DFT results

We ran r²SCAN on Fe at the Mo(110)/TiN(111) coincidence interface with Ti-terminated TiN (lowest-energy site, one solute atom per 0.98 nm², 14:13 surface unit cell match, twist angle 0.8°, TiN strain 0.2% and -2.7%) (remark: an idealized interface, with no sites tried inside the TiN) and found that its minimum Fe-Mo distance from the solute is 2.68 Å, its minimum Fe-Ti distance from the solute is 2.69 Å, its minimum Fe-N distance from the solute is 3.56 Å, its QTAIM charge of the Fe solute is -0.31 e, its magnetic moment of the Fe solute (Hirshfeld) is 2.77 μ_B and its Voronoi volume of the Fe solute is 15.9 Å3.
We ran LAK on r2SCAN geometries on an O atom (bonded to 1 In, 1 Ga and 1 Zn; 3.94 Å from the defect) at interstitial H (charge +1; as a hydroxyl; nearest metals Zn at 2.5 Å, Zn at 2.6 Å, Ga at 3.3 Å, Zn at 3.4 Å and In at 3.4 Å) in InGaZnO4 (amorphous, low density, 5.24 g/cm³) (remark: such values missed their lab check; a learned potential made the glass; includes a lasting rearrangement of the glass) and found that its C_Q (e²qQ/h) of ¹⁷O is 4.53 MHz.
When the reaction O3* → O2* + O* on Rh(211) precovered with 1.7 (Cp) per nm² (1.78 nm² cell) is calculated with r2SCAN+rVV10//rev-vdW-DF2 (remark: the same calculation in rev-vdW-DF2 missed its lab check on clean surfaces' barriers; the search may have missed a lower arrangement of the layer; no saddle was found on the path; the slab's lower magnetic state isn't used), the maximum energy along the proposed reaction path, relative to the gas-phase reactant is -3.56 eV.
When ZrO2:(La,Ta) in the polar Pca2₁ phase, on 6.25% and 6.25% of cation sites respectively (biaxially strained (-2%) (001) film, single Zr28La2Ta2O64 SQS, coherent polarization reversal, O-crossing path through Pbcm (cation planes traversed)) is calculated with r²SCAN (remark: not checked against measurements), the transition-state energy for polarization switching, relative to the initial polar state is 113.0 meV per formula unit, the energy offset of the reversed-polarization state from the starting state, without dopant migration is -0.1 meV per formula unit and the half the switched polarization along c is 67.2 μC/cm².
When Cd on the W site in trigonal W2C [P-31m, trigonal] (Δμi ≤ 0 and vacancy E_f ≥ 0 as the only bounds on the rich limits, no limits from other compounds) is calculated with RPBE on r2SCAN geometries (remark: not checked against measurements), the solution energy of Cd under W-rich conditions, relative to bulk Cd is 2.68 eV and the solution energy of Cd under C-rich conditions, relative to bulk Cd is 2.63 eV.
When vacancy-mediated Si diffusion in cubic HfC [Fm-3m, cubic] (on the C sublattice, in a pair with one C vacancy) is calculated with optB86b-vdW on r2SCAN geometries (remark: not checked against measurements), the binding energy of the solute–vacancy pair (positive values mean binding) is 0.13 eV.
We ran DD-r2SCAN on Li on Ga's site next to Sn on Ga's site in β-Ga2O3 [C2/m] (in its lowest form at each charge) (remark: the supercell may bias an open shell's anisotropy; not checked against measurements) and found that its minimum principal component of the elastic dipole tensor for q = 0 (positive = expansive) is 8.0 eV, its intermediate eigenvalue of the elastic dipole tensor in charge state 0 (positive for lattice expansion) is 11.1 eV and its maximum eigenvalue of the elastic dipole tensor Pij for q = 0 (positive = expansive) is 12.6 eV.
We ran PBEsol ΔSCF on r2SCAN+rVV10 geometries on a W atom (bonded to 6 F, and to O of the surface) of intact adsorbed WF6 on hydroxylated MgO(111) surface with 13.1 bridging OH groups per nm² (surface coverage 1.09 nm⁻²) (remark: not checked against measurements; at best metastable, as a reacted form is lower; a bond of the surface opens; less sure, as electrons probably drifted into a level that the hole pulls down; less sure for a transition metal in a compound) and found that its ΔBE(W 4f7/2) vs. gas-phase WF6 (reference W bonded to 6 F) is -6.19 eV.
When the reaction TiCpCl3* → TiCpCl2* + Cl* on Si/Ti-terminated Ti5Si3(0001) is calculated with harmonic transition-state theory on r2SCAN+rVV10//rev-vdW-DF2 (remark: the same calculation in rev-vdW-DF2 missed its lab check on barriers; run without spin, with rev-vdW-DF2's change with spin added; the program warned about an electronic state; the path may rise further; it probably has a faster way to split; only an estimate, as no saddle converged), the log10 of the rate constant of the forward reaction in s⁻¹ at 200 °C is 12.1, the log10 of the rate constant of the forward reaction in s⁻¹ at 300 °C is 12.1, the log10 of the rate constant of the forward reaction in s⁻¹ at 400 °C is 12.1 and the log10 of the reaction probability per gas-surface collision at 300 °C is 0.0.
We ran transition-state theory with Eckart tunneling on PBE0-D3(BJ)//ωB97X-D3(BJ) on the gas-phase reaction Hf(CH3)2Cp2 + Si(NH2)4 → Hf(CH3)2(NH2)Cp + Si(NH2)3(cyclo[CHCHCHCHCH]) (second reactant: a molecular model of an amino group; surface modeled: silicon nitride) (remark: not checked against measurements; another of the model's groups binds in the highest saddle, which may lie too low; a lower saddle may exist) and found that its log10 k_HPL at 100 °C (k in cm³/molecule/s) is -34.5, its log10 k_HPL at 200 °C (k in cm³/molecule/s) is -30.7, its log10 k_HPL at 300 °C (k in cm³/molecule/s) is -28.2 and its log10 k_HPL at 400 °C (k in cm³/molecule/s) is -26.4.
We ran r2SCAN+rVV10 with HSE06 band edges on Ir on the Mg site in tetragonal ordered Mg0.5Zn0.5Se [P-4m2, tetragonal] (atomically ordered alloy) (remark: such peaks were too low in GaN) and found that its photoluminescence peak energy for radiative recombination of a conduction-band electron with the defect in charge state +1 is 1.47 eV.
When the reaction Ni(dmap)2(g) + 2 SiH(CH3)3(g) → Ni(s) + 2 Si(CH3)3(OCH(CH2N(CH3)2)(CH3))(g) + H2(g) (dmap: 1-dimethylamino-2-propoxide) is calculated with RPBE//rev-vdW-DF2 (remark: this method missed its lab check, putting depositions too far uphill), the electronic energy of reaction is -2.09 eV, the reaction free energy at 200 °C with each gas at 1 bar is -2.22 eV, the reaction free energy at 300 °C with each gas at 1 bar is -2.25 eV and the reaction free energy at 400 °C with each gas at 1 bar is -2.28 eV.
When a top Al atom (originally bonded to 3 F and 3 O) carrying 2 CH3COO (the surface has 2 F fewer) on fluorine-passivated α-Al2O3(0001) with 10.2 fluorine atoms per nm² (restructured surface, 1.37 nm² supercell) is calculated with r2SCAN+rVV10 (remark: the surface has many rebuilt forms, and lower ones may exist), the q_Bader(Al) is 2.61 e, the total Bader charge of the ligands is -1.69 e, the outward movement of the Al atom is 0.11 Å, the length of the shortest bond between Al and a surface atom is 1.77 Å and the number of bonds still linking the Al atom to the surface is 4.
When C on the N site adjacent to Hf on the Al site in wurtzite AlN [P63mc, hexagonal] (ground-state structure at each charge state q) is calculated with DD-r2SCAN (remark: not checked against measurements), the minimum principal component of the elastic dipole tensor for q = 0 (positive = expansive) is 9.1 eV, the intermediate eigenvalue of the elastic dipole tensor in charge state 0 (positive for lattice expansion) is 19.0 eV and the maximum eigenvalue of the elastic dipole tensor Pij for q = 0 (positive = expansive) is 19.0 eV.
We ran TASK on r2SCAN geometries on In2O3:Se (Ia-3, 6.25% of In sites, [Se] = 1.9×10²¹ cm⁻³) (neutral impurity under periodic boundary conditions, site surrounded by 6 O, site-symmetry group 1, cell held at the undoped r2SCAN lattice, without spin-orbit coupling) (remark: not checked against measurements; another form is close in energy, and other methods may prefer it) and found that its penetration of the Fermi level into the rigid conduction band of the undoped host filled with as many electrons is 1.593 eV and its Fermi-level DOS of the undoped crystal in the rigid-band approximation (RBA) at the same electron density n is 2.4e+21 per eV per cm³.
We ran RPBE + harmonic transition-state theory on rescaled r2SCAN geometries and vibrations on an extra Cl atom in amorphous Ti42C17N41 (mean over cells, no tunneling) (remark: not checked against measurements; the glass itself settled at a saddle, which makes this unsure; mostly host atoms move at a saddle, so the prefactor is poor; a site's energy may be too low, if the glass itself settled; a most stable site has a host atom moved to another place, and a lower one may have been missed; an unconverged hop may be higher; leaves out a cell with no converged saddle; for H in metallic glasses such barriers are mostly above the measured ones; a learned potential made the glass; may be off by several orders of magnitude) and found that its log₁₀ D (D in m²/s) at 25 °C is -74.7, its log₁₀ D (D in m²/s) at 100 °C is -61.1 and its log₁₀ D (D in m²/s) at 400 °C is -37.1.
When a Zn atom (bonded to 4 O; 2.63 Å from the defect) at an O vacancy with one H 4.1 Å away (charge -1; as H on metal; the missing O was bonded to 2 Ga and 1 Zn; the metals nearest to the vacant site are Zn at 1.3 Å, Ga at 1.4 Å, Ga at 2.5 Å, Ga at 3.3 Å and Ga at 3.7 Å) in gallium zinc oxide (amorphous, 2 Ga per 1 Zn) is calculated with HSE06 on r2SCAN geometries (remark: such values missed their lab check; a learned potential made the glass; metals trap two of the electrons; includes a lasting rearrangement of the glass), the nuclear quadrupole coupling constant C_Q of ⁶⁷Zn is 13.5 MHz.
When an In atom (bonded to 6 O; to 5 O without the defect; 3.19 Å from the defect) at interstitial H (charge -1; as a hydroxyl; nearest metals Ga at 2.4 Å, Ga at 2.7 Å, In at 2.7 Å, Ga at 2.8 Å and In at 3.2 Å) in indium gallium oxide (amorphous, 1 In per 5 Ga) is calculated with r²SCAN (remark: not checked against measurements; a learned potential made the glass; it may ionize in a larger cell; metals trap two of the electrons, and in HSE06 such forms are almost never as stable as charge +1; without the cell's charged background, about 0.2 eV higher per unit of positive charge; with the core hole its sign may differ), the In 1s BE shift (initial state only) vs. mean In BE of the defect-free film is -0.07 eV and the In 1s binding energy shift without final-state effects, relative to the same atom in the absence of the defect is -0.25 eV.
We ran r2SCAN+rVV10 on the etch step (*Si)GeCl3 + Cl2(g) → *SiCl + GeCl4(g) (Cl2 breaking the last Ge-Si back bond; once the site has reacted with 2 Cl2) on Cl-covered Si0.5Ge0.5(100) surface (2×1, 1 Cl on each dimer atom) (at the Ge that starts bonded to Cl at 2.18, Cl at 2.18, Cl at 2.19, Cl at 2.77 and Si at 2.53 Å, whose 2.53 Å bond breaks, 1.22 nm² cell) (remark: includes the strain of a crowded layer; its k-points omit Γ, so the gap may be too wide; one random arrangement of the alloy) and found that its calculated E_gap (thin slab, incl. surface states, before reaction) is 1.53 eV.
When an O atom (neighbours Ga at 1.84 Å (which has 4 O), Zn at 1.91 Å (4 O), In at 2.13 Å (5 O), In at 2.51 Å (6 O); 2.54 Å from the defect) at an O vacancy with one H 2.5 Å away (charge -1; as H on metal; the missing O was bonded to 2 In and 1 Ga; the metals nearest to the vacant site are In at 1.4 Å, Ga at 1.6 Å, In at 2.2 Å, In at 3.2 Å and In at 3.5 Å) in amorphous In-Ga-Zn-O (In:Ga:Zn = 10:1:1) is calculated with HSE06 on r2SCAN geometries (remark: such values missed their lab check; a learned potential made the glass; metals trap two of the electrons, and in HSE06 such forms are almost never as stable as charge +1), the C_Q (e²qQ/h) of ¹⁷O is 4.35 MHz and the EFG asymmetry parameter η is 0.60.
When Mn on the Si site in sinoite (Si2N2O) (charge -2, spin 5/2, about C1 symmetry, nucleus: Si with 1 O at 1.64 Å and 3 N at 1.65 to 1.75 Å, 3.07 Å from the atom with the most spin) is calculated with r2SCAN on HSE06 geometries, the atomic spin population (Voronoi partitioning) is 0.014 electrons.
When Se on the S site adjacent to a H interstitial in molybdenite (MoS2) [P63/mmc, hexagonal] (2H polytype, at the measured lattice, charge +1, C3v symmetry, local vibrational mode: the 2nd highest of 2, a bend or wag of H across its bond to S, 2-fold degenerate) is calculated with RPBE, the ω_harm is 521 cm^-1.
We ran rev-vdW-DF2 on the elementary step IrCl* → Ir* + Cl* on Ir(111) in the presence of 3.9 preadsorbed N* per nm² (cell cross-section 1.03 nm^2) and found that its stretched Ir-Cl bond length in the TS geometry (bond breaking) is 3.94 Å, its imaginary frequency of the transition state (magnitude, rigid slab) is 63 cm^-1, its transition-state net Bader charge of the adsorbate is -0.38 e and its ZPE difference between transition state and initial state is -0.02 eV.
We ran LAK on r2SCAN geometries on a Ga atom (bonded to 4 O; 3.03 Å from the defect) at an O vacancy holding one H (charge +1; as H on metal; the missing O was bonded to 3 Ga; nearest metals Ga at 1.8 Å, Ga at 1.8 Å, Ga at 2.0 Å, Zn at 2.9 Å and Ga at 3.0 Å) in gallium zinc oxide (amorphous, 5 Ga per 1 Zn) (remark: such values missed their lab check; a learned potential made the glass) and found that its NQCC C_Q for Ga-71 is 18.6 MHz.